Calculated properties

Task: estimate the HSE result for GeO4Sn in Cmmm, #65 (+3% (001) biaxial strain).
Answer: calculated smallest direct gap 2.606 eV

Task: estimate the GGA-PBEsol result for AgAuPt2 in P2/m, #10 (+2% (001) biaxial strain) (remark: without LO-TO splitting).
Answer: top optical phonon 193 cm-1

Task: estimate the r²SCAN result for AgAuTi4 in P4/mmm, #123.
Answer: lattice constant a 2.976 Å, lattice constant c 11.54 Å, density 8.065 g/cm³ and mean distance to the nearest neighbour 2.827 Å

Q: What does HSE06+D3(BJ) give for Ge3S8Si in I-42m, #121?
A: The mean electron mass is 0.33 m_e.

Task: estimate the LDA result for As3Ga2N3Sb4 in Pmm2, #25.
Answer: energy of formation 0.32 eV/atom

Q: What does PET-OMat-S (machine-learned potential) give for N2TiZn2Zr3 in Pm, #6?
A: The shear modulus (Hill average) is 71.38 GPa, the Young's modulus (Hill average) is 178.4 GPa, the highest zone-centre vibration of the computed cell is 542.9 cm⁻¹, the energy of mixing from Ti2ZnN and Zr2ZnN in the R-3m structure is 18.99 meV/atom, the Poisson's ratio (Hill average) is 0.249 and the longitudinal speed of sound in a polycrystal is 5.764 km/s.

Q: What does GGA-PBEsol give for Sc4Zr2Bi2ON in I4/mmm?
A: The energy of formation is -1.17 eV/atom.

Task: estimate the WC result for Ba2Cu2HfSe3S2 in C2/m (remark: doubtful: it includes the strain energy of another functional's geometry).
Answer: energy of mixing from Ba2Cu2HfS5 and Ba2Cu2HfSe5 in the C2/m structure 3.190 meV/atom

Task: estimate the HSE result for BaO2Sr in I4_1/amd, #141.
Answer: calculated band gap 3.82 eV

Task: estimate the PET-OMat-S (machine-learned potential) result for SnGeSi4 in Imm2 (at 0.5 GPa).
Answer: volume 23.0 Å³/atom

Q: What does BEEF-vdW give for CaZnLaAg in P4mm (remark: doubtful)?
A: The mean Fermi velocity is 2.940 10⁵ m/s.

Q: What does HSE give for half-Heusler GePtTi (-1.6% (001) biaxial strain)?
A: The calculated smallest direct gap is 2.608 eV, the energy relative to the unstrained cell is 5.696 meV/atom and the mean in-plane stress, positive in tension is -3.420 GPa.

Q: What does rev-vdW-DF2 give for KLu2TaO6 in C2/m (remark: doubtful: it includes the strain energy of another functional's geometry)?
A: The energy of formation is -3.25 eV/atom.

Task: estimate the GGA-PBEsol result for Cd2InO8Sc3 in R-3m, #166 (-3.6% (0001) biaxial strain).
Answer: volume 12.5 Å³/atom

Task: estimate the r²SCAN result for Mg6ZnO7 in I4/mmm.
Answer: calculated band gap 3.60 eV

Task: estimate the r²SCAN result for wurtzite GaN in P6_3mc, #186 (under biaxial strain of +3% in the (10-10) plane, other dimensions fixed).
Answer: static permittivity 10.9
When unstrained GaN (wurtzite, P63mc) is measured, the static permittivity is 9.

Q: What does HSE give for CaCu2Se4Si in I-42m, #121 (remark: without LO-TO splitting)?
A: The top optical phonon is 424 cm-1.

Q: What does GGA-PBEsol give for HfN2OTi in I4mm, #107?
A: The volume is 15.6 Å³/atom.

Q: What does GGA-PBEsol give for AsCaGeRu2 in I4mm, #107?
A: The density of states within about 0.2 eV of the Fermi level is 0.551 states/eV per atom, the shear modulus (Hill average) is 61.59 GPa, the Young's modulus (Hill average) is 157.8 GPa, the elastic constant C11 is 219.0 GPa, the elastic constant C12 is 88.49 GPa and the elastic constant C13 is 78.21 GPa.

Q: What does HSE give for AuCl2IKRb3 in Pm, #6?
A: The calculated smallest direct gap is 3.827 eV.

Q: What does LDA give for CdF6Pb in R-3, #148 (under biaxial strain of +3% in the (0001) plane, other dimensions fixed)?
A: The energy relative to the unstrained cell is 5.815 meV/atom and the mean in-plane stress, positive in tension is 1.919 GPa.

Task: estimate the OFR2 result for Al3GaN4 in C2/m, #12 (-1% (001) biaxial strain).
Answer: energy relative to the unstrained cell 3.172 meV/atom and mean in-plane stress, positive in tension -5.795 GPa

Q: What does r²SCAN give for KH2N in P21/m?
A: The energy of formation is -0.42 eV/atom.
Measurements on it find a formation enthalpy of -28.3 kcal/mol, or -0.307 eV/atom (298 K).

Task: estimate the PET-OMat-S (machine-learned potential) result for Cu2PtTi in P4/mmm, #123.
Answer: bulk modulus 151 GPa

Q: What does r²SCAN give for Ir2LaP2 in I4/mmm, #139 (P = 6 GPa) (remark: without LO-TO splitting)?
A: The top optical phonon is 420 cm-1.

Task: estimate the GGA-PBEsol result for MgZn3SeTe3 in R3m.
Answer: hole mass (harmonic mean over directions) 0.231 m_e, shear modulus (Hill average) 20.97 GPa, Young's modulus (Hill average) 55.10 GPa, elastic constant C11 84.70 GPa and elastic constant C12 35.67 GPa

Q: What does SevenNet-0 (machine-learned potential) give for Ga2BiSbO8 in Cmmm?
A: The bulk modulus is 150 GPa.

Task: estimate the GGA-PBEsol result for Al3As3Ga2P2 in R3m, #160 (remark: without LO-TO splitting).
Answer: top optical phonon 434 cm-1

Task: estimate the HSE result for GeLa2Sn in Pm, #6.
Answer: volume 29.5 Å³/atom

Q: What does GGA-PBEsol give for CuFe2MnN in P4/mmm, #123?
A: The elastic constant C13 is 151.4 GPa, the elastic constant C33 is 390.1 GPa, the elastic constant C44 is 78.32 GPa, the largest spin moment on one atom is 1.632 μB, the Poisson's ratio (Hill average) is 0.332 and the longitudinal speed of sound in a polycrystal is 6.460 km/s.

Task: estimate the MACE-MPA-0 (machine-learned potential) result for AgPd2Zr in I4/mmm, #139.
Answer: lowest optical phonon at the zone centre (negative if imaginary) 130.9 cm⁻¹

Task: estimate the r²SCAN result for AlCu2InSSeTe2 in P1, #1.
Answer: mean electron mass 0.13 m_e